rhombohedral Sr2LaBiO6 (R-3); HSE06; lowest optical phonon frequency at Γ (imaginary shown as negative) 93.11 1/cm
MgCa2F6 (P-31m); rMS-RPBEl; E_f -3.52 eV per atom
tetragonal Sr2Zn (I4/mcm); LDA; density of electronic states g(E) within roughly 0.2 eV on either side of the Fermi level 1.045 states/eV per atom
B2 CoAl (Pm-3m), +3.6% shear strain between [110] and [001]; HISS (remark: without LO-TO splitting); top zone-centre optical mode 381 1/cm
orthorhombic BaMgAuGa2 (Imm2); r²SCAN; calculated Eg 0.00 eV
tetragonal AgIn2AsSe2 (I-4m2); PET-OMat-S (machine-learned potential); VRH shear modulus G 17.33 GPa; polycrystalline Young's modulus (Hill) 46.05 GPa; stiffness matrix element C11 74.31 GPa; stiffness matrix element C12 23.46 GPa; stiffness matrix element C13 37.23 GPa; stiffness matrix element C33 59.36 GPa
orthorhombic Bi2O2Se (Immm); PBEsol; lowest optical phonon frequency at Γ (imaginary shown as negative) -56.01 1/cm
Ba2LuPO6 (Fm-3m); r2SCAN-L (remark: doubtful); hole effective mass (harmonic mean over directions) 1.860 m_0
monoclinic Al3GaP2Bi2 (C2); PBEsol (remark: doubtful); static k value 16.8
tetragonal Cs2Li2SeTe (P4mm); PBEsol; bulk modulus 19 GPa
MoGeSi (C2/m); PBEsol (remark: without LO-TO splitting); top zone-centre optical mode 383 1/cm
rhombohedral CaAl4As4Se (R3m); PET-OMat-S (machine-learned potential); mean atomic volume 25.5 Å³/atom
tetragonal Zn3S2Te (I-4m2), +2.4% biaxial strain in the (001) plane; rMGGAC; calculated Eg^dir 2.286 eV
tetragonal Ti2Ge (I4/mcm); PBEsol; mean atomic volume 15.8 Å³/atom
orthorhombic ZrRuPtZn (Pmmm); PBEsol; mean atomic volume 15.3 Å³/atom
tetragonal ordered Sc0.75In0.25N (I4/mmm); r2SCAN+rVV10; calculated Eg^dir 1.089 eV
orthorhombic HfZr2Ag (Cmmm); r²SCAN; density of electronic states g(E) within roughly 0.4 eV on either side of the Fermi level 0.821 states/eV per atom
trigonal Zr2TaSiC4 (P3m1); AM05 (remark: doubtful: it includes the strain energy of another functional's geometry); E_f 0.01 eV per atom
tetragonal Ga4BAs5 (I-4m2), +2% uniaxial strain along [100], other dimensions held; GFN1-xTB (tight binding); lowest optical phonon frequency at Γ (imaginary shown as negative) 45.18 1/cm
monoclinic ZrTiAu2Al2 (C2/m); r²SCAN; calculated Eg 0.00 eV
orthorhombic NiZnGa (Imma); SOGGA (remark: doubtful: it includes the strain energy of another functional's geometry); E_f -0.28 eV per atom
ilmenite-type ZnTiO3, +1.5% uniaxial strain along [0001]; PBEsol (remark: without LO-TO splitting); top zone-centre optical mode 686 1/cm
rhombohedral NaIrSSe (R3m); PET-OMAD-S (machine-learned potential); E_f -0.66 eV per atom
rhombohedral NaTlTe2 (R-3m); BEEF-vdW; E_f -0.33 eV per atom
Ca3Cu2O5 (Immm); HSE06; density of electronic states g(E) within roughly 0.4 eV on either side of the Fermi level 0.153 states/eV per atom
monoclinic YScSe2O6F2 (Pm); r2SCAN+D3(BJ)-ATM (remark: doubtful: it includes the strain energy of another functional's geometry); E_f -2.52 eV per atom
K2ZnSnSeTe3 (Cm); r²SCAN; lowest optical phonon frequency at Γ (imaginary shown as negative) 48.68 1/cm
ZnCd3Sb4P4 (P1); r2SCAN+SOC; energy of mixing ΔE_mix (reference states: CdSbP and ZnSbP, both in space group C2) 0.255 meV per atom
rhombohedral Al5N2PAs2 (R3m), at 2 GPa; PBEsol (remark: without LO-TO splitting); top zone-centre optical mode 692 1/cm
hexagonal GaS; HSE06+D3(BJ); calculated Eg 2.42 eV; vs observed: band gap = 2.5 eV
ZrRh2Cu (Fm-3m); PBEsol; lowest optical phonon frequency at Γ (imaginary shown as negative) 153.9 1/cm
tetragonal CuInGeO4 (I-4); PBEsol (remark: doubtful); lattice constant c 7.723 Å